{"formula": "rock-salt ZnO", "case": "+3% biaxial strain in the (001) plane", "xc": "PET-OMAD-S (machine-learned potential)", "strain energy [meV atom⁻¹]": 9.498, "mean in-plane stress σ∥ (positive = tensile) [GPa]": 4.781}
{"formula": "L10 PtZn", "case": "-2.4% biaxial strain in the (001) plane", "xc": "MACE-MPA-0 (machine-learned potential)", "strain energy [meV atom⁻¹]": 12.70, "mean in-plane stress σ∥ (positive = tensile) [GPa]": -6.016}
{"formula": "ordered CdIn₀.₅Ga₁.₅O₄", "sg": "R-3m", "case": "-1.2% biaxial strain in the (0001) plane", "xc": "PBEsol", "strain energy [meV atom⁻¹]": 3.147, "mean in-plane stress σ∥ (positive = tensile) [GPa]": -3.268}
{"formula": "HgZnSeTe", "sg": "R3m", "case": "-1% biaxial strain in the (10-10) plane", "xc": "PBEsol", "strain energy [meV atom⁻¹]": 1.454, "mean in-plane stress σ∥ (positive = tensile) [GPa]": -0.804}
{"formula": "Y₃Au₃Sb₄", "sg": "I-43d", "case": "+2.4% biaxial strain in the (001) plane, other dimensions held", "xc": "PET-MAD-S 1.6 (machine-learned potential)", "strain energy [meV atom⁻¹]": 15.09, "mean in-plane stress σ∥ (positive = tensile) [GPa]": 3.904}
{"formula": "Ni3PSn2Cl", "sg": "R3m", "case": "+2% uniaxial strain along [11-20]", "xc": "PET-OMat-S (machine-learned potential)", "strain energy [meV atom⁻¹]": 1.362, "tension-positive uniaxial stress [GPa]": 1.265}
{"formula": "Ta₃CN₂", "sg": "Amm2", "case": "+1.5% biaxial strain in the (010) plane, other dimensions held", "xc": "PET-OMAD-S (machine-learned potential)", "strain energy [meV atom⁻¹]": 10.82, "mean in-plane stress σ∥ (positive = tensile) [GPa]": 9.766}
{"formula": "CoNi₃Si₈", "sg": "Pm-3m", "case": "-0.5% biaxial strain in the (111) plane", "xc": "GFN1-xTB (tight binding)", "strain energy [meV atom⁻¹]": 0.255, "mean in-plane stress σ∥ (positive = tensile) [GPa]": -0.672}
{"formula": "AlB2-type HfB₂", "sg": "P6/mmm", "case": "-1.6% uniaxial strain along [0001]", "xc": "MACE-MPA-0 (machine-learned potential)", "strain energy [meV atom⁻¹]": 3.126, "tension-positive uniaxial stress [GPa]": -6.433}
{"formula": "CaIn₂Si₂", "sg": "P4mm", "case": "+2% biaxial strain in the (001) plane", "xc": "PBEsol", "strain energy [meV atom⁻¹]": 5.965, "mean in-plane stress σ∥ (positive = tensile) [GPa]": 1.866}
{"formula": "GeSc₂Se₂Te₂", "sg": "I-4m2", "case": "+1.5% biaxial strain in the (001) plane, other dimensions held", "xc": "PBEsol", "strain energy [meV atom⁻¹]": 5.446, "mean in-plane stress σ∥ (positive = tensile) [GPa]": 2.252}
{"formula": "ZrNbN₂", "sg": "P4/mmm", "case": "-1% uniaxial strain along [110]", "xc": "PET-OMat-S (machine-learned potential)", "strain energy [meV atom⁻¹]": 1.780, "tension-positive uniaxial stress [GPa]": -5.018}
{"formula": "Ni₂PdIn₃", "sg": "Cmmm", "case": "+3% biaxial strain in the (001) plane", "xc": "CHGNet 0.3.0 (machine-learned potential)", "strain energy [meV atom⁻¹]": 13.38, "mean in-plane stress σ∥ (positive = tensile) [GPa]": 3.503}
{"formula": "Pt₃ZnO₆", "sg": "Cmmm", "case": "+0.5% uniaxial strain along [100]", "xc": "r2SCAN", "strain energy [meV atom⁻¹]": 0.224, "tension-positive uniaxial stress [GPa]": 1.416}
{"formula": "Pt5Se4", "sg": "P21/c", "case": "-1.5% biaxial strain in the (001) plane", "xc": "PET-OMat-S (machine-learned potential)", "strain energy [meV atom⁻¹]": 5.757, "mean in-plane stress σ∥ (positive = tensile) [GPa]": -3.344}
{"formula": "Sb₂Se₃", "case": "two-dimensional (2D) nanosheet, +1% biaxial strain in its plane", "xc": "PBE", "strain energy [meV atom⁻¹]": 0.632, "mean normal membrane stress (tension positive) [N/m]": 0.266}
{"formula": "Ca₂AsCl", "sg": "P3m1", "case": "+3% biaxial strain in the (0001) plane, other dimensions held", "xc": "PET-MAD-S 1.6 (machine-learned potential)", "strain energy [meV atom⁻¹]": 13.34, "mean in-plane stress σ∥ (positive = tensile) [GPa]": 2.234}
{"formula": "FeCoNiAl", "sg": "P4mm", "case": "+3% shear strain between [100] and [001]", "xc": "MACE-MPA-0 (machine-learned potential)", "strain energy [meV atom⁻¹]": 3.978, "shear stress component [GPa]": 3.586}
{"formula": "GeSi₂O₆", "sg": "C2", "case": "+2% biaxial strain in the (001) plane", "xc": "PBEsol", "strain energy [meV atom⁻¹]": 1.725, "mean in-plane stress σ∥ (positive = tensile) [GPa]": 1.378}
{"formula": "ZrMoCN", "sg": "P3m1", "case": "+3% uniaxial strain along [0001], other dimensions held", "xc": "r2SCAN", "remark": "doubtful", "strain energy [meV atom⁻¹]": 14.85}
{"formula": "In₂GeSiO₇", "sg": "Cm", "case": "-2% biaxial strain in the (010) plane", "xc": "PBEsol", "strain energy [meV atom⁻¹]": 5.007, "mean in-plane stress σ∥ (positive = tensile) [GPa]": -3.176}
{"formula": "zinc-blende GaN", "case": "+2% biaxial strain in the (001) plane", "xc": "optB88-vdW", "strain energy [meV atom⁻¹]": 6.147, "mean in-plane stress σ∥ (positive = tensile) [GPa]": 4.204}
{"formula": "ordered W₃Ga₀.₅Al₀.₅", "sg": "Pm-3", "case": "-1.2% uniaxial strain along [110]", "xc": "PET-MAD-S 1.6 (machine-learned potential)", "strain energy [meV atom⁻¹]": 1.987, "tension-positive uniaxial stress [GPa]": -3.509}
{"formula": "monoclinic ZrO₂", "case": "-3% biaxial strain in the (001) plane", "xc": "PBEsol", "strain energy [meV atom⁻¹]": 26.56, "mean in-plane stress σ∥ (positive = tensile) [GPa]": -11.97}